First-principles data

1. amorphous Ga2O3, O atom (bonded to 3 Ga; 3.61 Å from the defect) at an O vacancy holding one H (charge +1; as H on metal; the missing O was bonded to 3 Ga; nearest metals Ga at 1.8 Å, Ga at 2.1 Å, Ga at 2.4 Å, Ga at 3.2 Å and Ga at 3.5 Å): r²SCAN (remark: not checked against measurements; a learned potential made the glass; without the cell's charged background, about 0.2 eV higher per unit of positive charge; with the core hole its sign may differ) ΔE<sub>B</sub>(O 1s, initial state) with respect to the pristine-film O average 0.56 eV, defect-induced initial-state shift in the O 1s binding energy of the same atom 0.25 eV
2. a-In–Ga–Zn–O with cation ratio In:Ga:Zn = 3:2:1, O atom (bonded to 1 In, 1 Ga and 2 Zn; 3.88 Å from the defect) at interstitial H (charge +1; as a hydroxyl; nearest metals In at 2.5 Å, Zn at 2.5 Å, Zn at 2.8 Å, In at 2.9 Å and In at 3.0 Å): r²SCAN (remark: not checked against measurements; a learned potential made the glass; without the cell's charged background, about 0.2 eV higher per unit of positive charge; with the core hole its sign may differ) ΔE<sub>B</sub>(O 1s, initial state) with respect to the pristine-film O average 0.53 eV, defect-induced initial-state shift in the O 1s binding energy of the same atom 0.19 eV
3. a-In–Ga–Zn–O with cation ratio In:Ga:Zn = 1:4:1, O atom (bonded to 3 Ga; 3.19 Å from the defect) at an O vacancy holding one H (charge -1; as H on metal; the missing O was bonded to 1 In and 2 Ga; nearest metals In at 1.8 Å, Ga at 1.8 Å, Ga at 2.4 Å, Ga at 3.2 Å and Ga at 3.3 Å): r²SCAN (remark: not checked against measurements; a learned potential made the glass; metals trap two of the electrons, and in HSE06 such forms are almost never as stable as charge +1; without the cell's charged background, about 0.2 eV higher per unit of positive charge; with the core hole its sign may differ) ΔE<sub>B</sub>(O 1s, initial state) with respect to the pristine-film O average -0.33 eV, defect-induced initial-state shift in the O 1s binding energy of the same atom 0.04 eV
4. non-crystalline In-Ga oxide of metal composition In:Ga = 2:1, O atom (bonded to 3 Ga; 2.63 Å from the defect) at interstitial H (charge -1; as H on metal; nearest metals Ga at 1.5 Å, In at 2.5 Å, Ga at 2.6 Å, Ga at 3.1 Å and In at 3.4 Å): r²SCAN (remark: not checked against measurements; a learned potential made the glass; usually not the lowest form at this charge; includes a lasting rearrangement of the glass; without the cell's charged background, about 0.2 eV higher per unit of positive charge; with the core hole its sign may differ) ΔE<sub>B</sub>(O 1s, initial state) with respect to the pristine-film O average -0.10 eV, defect-induced initial-state shift in the O 1s binding energy of the same atom 0.38 eV
5. a-In–Ga–Zn–O with cation ratio In:Ga:Zn = 2:1:1, O atom (bonded to 2 In and 1 Ga; 2.85 Å from the defect) at interstitial H (charge +1; as a hydroxyl; nearest metals Ga at 2.4 Å, Ga at 2.6 Å, Ga at 2.8 Å, In at 3.1 Å and Zn at 3.1 Å): r²SCAN (remark: not checked against measurements; a learned potential made the glass; without the cell's charged background, about 0.2 eV higher per unit of positive charge; with the core hole its sign may differ) ΔE<sub>B</sub>(O 1s, initial state) with respect to the pristine-film O average -0.33 eV, defect-induced initial-state shift in the O 1s binding energy of the same atom -0.01 eV
6. a-In–Ga–Zn–O with cation ratio In:Ga:Zn = 2:3:1, O atom (bonded to 3 Ga; 3.87 Å from the defect) at interstitial H (charge -1; as a hydroxyl; nearest metals Ga at 2.3 Å, Zn at 2.5 Å, Zn at 2.8 Å, Ga at 2.9 Å and In at 2.9 Å): r²SCAN (remark: not checked against measurements; a learned potential made the glass; it may ionize in a larger cell; metals trap two of the electrons, and in HSE06 such forms are almost never as stable as charge +1; without the cell's charged background, about 0.2 eV higher per unit of positive charge; with the core hole its sign may differ) ΔE<sub>B</sub>(O 1s, initial state) with respect to the pristine-film O average 0.43 eV, defect-induced initial-state shift in the O 1s binding energy of the same atom 0.19 eV
7. non-crystalline In-Zn oxide of metal composition In:Zn = 2:1, O atom (bonded to 3 In and 1 Zn; to 3 In without the defect; 2.70 Å from the defect) at interstitial H (charge -1; as H on metal; nearest metals In at 2.0 Å, In at 2.1 Å, In at 2.8 Å, In at 3.0 Å and Zn at 3.0 Å): r²SCAN (remark: not checked against measurements; a learned potential made the glass; usually not the lowest form at this charge; includes a lasting rearrangement of the glass; without the cell's charged background, about 0.2 eV higher per unit of positive charge; with the core hole its sign may differ) ΔE<sub>B</sub>(O 1s, initial state) with respect to the pristine-film O average 0.39 eV, defect-induced initial-state shift in the O 1s binding energy of the same atom 0.22 eV
8. non-crystalline Ga-Zn oxide of metal composition Ga:Zn = 2:1, O atom (bonded to 3 Ga and 1 Zn; 2.62 Å from the defect) at interstitial H (charge -1; as H on metal; nearest metals Ga at 1.6 Å, Ga at 2.5 Å, Ga at 2.9 Å, Ga at 3.0 Å and Ga at 3.2 Å): r²SCAN (remark: not checked against measurements; a learned potential made the glass; usually not the lowest form at this charge; without the cell's charged background, about 0.2 eV higher per unit of positive charge; with the core hole its sign may differ) ΔE<sub>B</sub>(O 1s, initial state) with respect to the pristine-film O average 0.74 eV, defect-induced initial-state shift in the O 1s binding energy of the same atom -0.46 eV